{"compound": "reaction Ti(N(CH3)2)4* → Ti(N(CH3)2)3* + N(CH3)2* on Si-terminated C54-TiSi2(111) precovered with 7.7 CH3 per nm²", "system": "simulation cell of 1.82 nm² in the surface plane", "method": "r²SCAN+rVV10//rev-vdW-DF2", "remark": "the same calculation in rev-vdW-DF2 missed its lab check on clean surfaces' barriers; the surface itself rearranges; the barrier may be too high, as the path starts above the reactants' lowest state; the layer rearranges into a higher form than its reference, and a lower one may exist", "activation barrier from the adsorbed reactant [eV]": 2.34}
{"compound": "tetragonal PTO", "space_group": "P4mm", "system": "substitutional rhodium impurity at the titanium site", "method": "r²SCAN with HSE06 band edges", "zero phonon line (electron capture at charge 0) [eV]": 2.13, "relaxation energy (electron capture at charge 0) [eV]": 0.70, "mean phonon energy (electron capture at charge 0) [meV]": 66, "lower bound on the Huang Rhys factor (electron capture at charge 0)": 10.6, "classical barrier to nonradiative capture (electron capture at charge 0) [eV]": 0.73, "emission width at 300 K (electron capture at charge 0) [eV]": 0.55}
{"compound": "MoO(OH)Cl2 adsorbed on the (110) facet of tetragonal-phase MoSi2 terminated by molybdenum and silicon", "method": "optB88-vdW//rev-vdW-DF2", "remark": "the same calculation in rev-vdW-DF2 missed its lab check", "formation energy (against Mo(s), HCl(g), H2O(g) and H2(g)) [eV]": -4.70}
{"compound": "Ga2O3 (amorphous)", "system": "O atom (bonded to 3 Ga; 3.80 Å from the defect) at interstitial H (charge -1; as H on metal; nearest metals Ga at 1.7 Å, Ga at 1.8 Å, Ga at 2.6 Å, Ga at 2.9 Å and Ga at 3.2 Å)", "method": "r2SCAN", "remark": "not checked against measurements; a learned potential made the glass; usually not the lowest form at this charge; without the cell's charged background, about 0.2 eV higher per unit of positive charge; with the core hole its sign may differ", "initial-state O 1s binding-energy shift (relative to its element's mean in the defect-free film) [eV]": -0.41, "initial-state O 1s binding-energy shift (relative to the same atom without the defect) [eV]": -0.23}
{"compound": "aqueous conversion of [La(SO4)(H2O)8]⁺ (capped square antiprismatic, singlet, ligand bound by 1 sulfuryl O) to [La(SO4)(H2O)7]⁺ (capped square antiprismatic, singlet, ligand bound by 2 sulfuryl O)", "system": "balanced by liquid water; ligand, in any protonation state: sulfate", "method": "r²SCAN-D4/SMD//B3LYP-D4 with no outer waters", "remark": "not checked against measurements", "standard Gibbs energy change at 25 °C [kJ/mol]": -13.0}
{"compound": "the reaction CH3CH2OH* → CH3CH2O* + H* on Rh(111) precovered with 2.5 Me-amd per nm²", "system": "1.57 nm² cell, Me-amd: N,N'-dimethylacetamidinate", "method": "r²SCAN+rVV10//rev-vdW-DF2", "remark": "the same calculation in rev-vdW-DF2 missed its lab check on clean surfaces' barriers; the slab's lower magnetic state isn't used", "activation barrier from the adsorbed reactant [eV]": 0.68, "reverse activation barrier from the separately adsorbed products [eV]": 0.99}
{"compound": "reaction Al(CH3)* → Al* + CH3* on Al/Rh-terminated RhAl(110) precovered with 5.9 Al(CH3) per nm²", "system": "simulation cell of 1.01 nm² in the surface plane", "method": "RPBE//rev-vdW-DF2", "remark": "the layer rearranges into a higher form than its reference, and a lower one may exist; the barrier may be too high, as the path starts above the reactants' lowest state; the saddle has no imaginary mode on a rigid slab", "reverse activation barrier from the separately adsorbed products [eV]": 0.15}
{"compound": "clean Au(100) surface after uptake of 17.8 Cl atoms/nm²", "system": "reaction HCl(g) → Cl(surface) + 1/2 H2(g), lateral cell area of 1.34 nm²", "method": "rev-vdW-DF2//r²SCAN+rVV10", "remark": "r2SCAN+rVV10 missed its lab check; a lower structure may exist; a rebuilt layer, which a real surface needn't reach", "mean reaction energy (from zero up to this coverage) [eV]": 0.17}